Formula & Space group & System & Functional & Remark & Result \\
\hline
orthorhombic tantalum tungsten sulfide TaWS$_{4}$ & Pmma & - & HSE06+D3(BJ) & - & incompressibility 74 GPa \\
tetragonal nickel indium carbide Ni$_{6}$In$_{2}$C & P4/mmm & neutral missing Ni atom (12-fold site), 36-atom supercell & MS1 & - & density of states N(E) averaged over approximately E$_{F}$ ± 0.4 eV 0.609 states/eV per atom \\
hexagonal calcium scandium boride CaScB$_{4}$(11$\bar{2}$0) surface & P6/mmm & 9.5 Å thick film & optB86b-vdW & doubtful: it includes the strain energy of another functional's geometry & surface energy 2.3 J m⁻² \\
hexagonal Y-Cu-Zn compound YCuZn(10$\bar{1}$0) surface & P$\bar{6}$2m & 18.3 Å thick film & r²SCAN & - & theoretical bandgap energy 0.0 eV \\
RbAlC2O6 & R-3 & neutral Al vacancy, 40-atom cell & r²SCAN0 & - & theoretical HOMO-LUMO energy gap ΔE$_{HL}$ 0.000 eV; M$_{tot}$ per cell 3 Bohr magnetons; largest on-site spin moment 0.345 Bohr magnetons \\
rhombohedral Sr-Ca-Pd compound SrCa$_{8}$Pd$_{6}$ & R$\bar{3}$ & neutral Sr self-interstitial, 30-atom host supercell, chemical potentials taken from the elemental phases & DFT-LDA & doubtful: it includes the strain energy of another functional's geometry & defect formation energy -0.6 eV \\
tetragonal platinum aluminum germanide PtAl$_{4}$Ge(101) surface & P4/mmm & 10.3 Å thick film & HSE & doubtful & work function φ 4.0 eV \\
trigonal Al$_{4}$PAsSb$_{2}$ & P3m1 & - & HSE & - & mean atomic volume 25 Å3/atom \\